[DFT (PBEsol)] InGa3PSb3 (space group Amm2): E_f = -0.07 eV atom⁻¹
[mBEEF] ScInS2 (space group P63/mmc) (remark: doubtful: it includes the strain energy of another functional's geometry): E_f = -1.42 eV atom⁻¹
[optB86b-vdW] Cu2Ga2SO3 (space group Cm) (remark: doubtful: it includes the strain energy of another functional's geometry): E_f = -1.12 eV atom⁻¹
[r2SCAN+SOC] ordered Hf3Ta0.5Nb0.5Al2 (space group C2/m) (remark: doubtful: it includes the strain energy of another functional's geometry): E_f = -0.31 eV atom⁻¹
[r2SCAN meta-GGA] ordered Ta0.5Nb0.5As0.5P0.5 (space group Pc): E_f = -0.88 eV atom⁻¹
[SevenNet-l3i5 (machine-learned potential)] CdHg6Se5Te2 (space group R3m): E_f = -0.24 eV atom⁻¹
[DFT (PBEsol)] ordered In0.5Ga0.5Sb (space group P3m1): E_f = -0.07 eV atom⁻¹
[OFR2] Y2LuGaN (space group P4/mmm): E_f = -1.11 eV atom⁻¹
[r2SCAN meta-GGA] Ti5VC6 (space group P-3m1): E_f = -0.97 eV atom⁻¹
[DFT (PBEsol)] CaAu2In (space group Fm-3m): E_f = -0.59 eV atom⁻¹
[DFT (PBEsol)] YNaSSe (space group Cmmm): E_f = -1.69 eV atom⁻¹
[r2SCAN meta-GGA] K3BAs2 (space group C2/c): E_f = -0.51 eV atom⁻¹
[vdW-DF3-opt1] Sn2Se (space group P63/mmc): E_f = -0.17 eV atom⁻¹
[DFT-LDA] In2CO (space group I-42d): E_f = -0.21 eV atom⁻¹
[MS2] MgZr2Ga (space group P4/mmm): E_f = -0.29 eV atom⁻¹
[PET-MAD-S 1.6+D3(BJ) (machine-learned potential)] KCN (space group Pmmn): E_f = -0.45 eV atom⁻¹ [measured: KCN (Fm-3m): formation enthalpy -0.392 eV/atom (298 K)]
[HSE06 hybrid DFT] HfMoS2Te2 (space group P-6m2) (remark: doubtful: it includes the strain energy of another functional's geometry): E_f = -0.92 eV atom⁻¹
[GAM] Hf5Te (space group C2/m): E_f = -0.01 eV atom⁻¹
[BEEF-vdW] ordered Rb0.5Na0.25K0.25H (space group Cmmm): E_f = -0.17 eV atom⁻¹
[rSCAN] BaNbNO2 (space group P4mm) (remark: doubtful: it includes the strain energy of another functional's geometry): E_f = -2.53 eV atom⁻¹
[DFT (PBEsol)] Lu4O4HF3 (space group Pm): E_f = -3.44 eV atom⁻¹
[PET-OMAD-S (machine-learned potential)] ZnAlBiS (space group R3m): E_f = -0.25 eV atom⁻¹
[r2SCAN meta-GGA] K2CaZrS4 (space group P2/m): E_f = -1.93 eV atom⁻¹
[HSE06 hybrid DFT] Y2Ni2Si (space group Immm) (remark: doubtful: it includes the strain energy of another functional's geometry): E_f = -0.69 eV atom⁻¹
[r2SCAN meta-GGA] AlB2-type tantalum diboride (space group P6/mmm): E_f = -0.68 eV atom⁻¹ [measured: formation enthalpy -209.2 kJ/mol (hexagonal, 298 K)]
[DFT-LDA] ordered Sc0.5In0.5N (space group P4/nmm): E_f = -1.13 eV atom⁻¹
[r2SCAN+SOC] Ga2B2AsBi3 (space group C2): E_f = 0.35 eV atom⁻¹
[SCAN] TiCrSn2O8 (space group Immm) (remark: doubtful: it includes the strain energy of another functional's geometry): E_f = -2.32 eV atom⁻¹
[DFT (PBEsol)] P2O2S (space group P-3m1): E_f = -0.59 eV atom⁻¹
[HSE06 hybrid DFT] BaHfSbP (space group Cm): E_f = -1.05 eV atom⁻¹
[SevenNet-0 (machine-learned potential)] MgAgCl3 (space group P-31m) (remark: doubtful: it relaxed to a cell whose proportions differ from the given one's by over 8%): E_f = -1.36 eV atom⁻¹
[vdW-DF-cx] Pd2Ge (space group I4/mmm): E_f = -0.35 eV atom⁻¹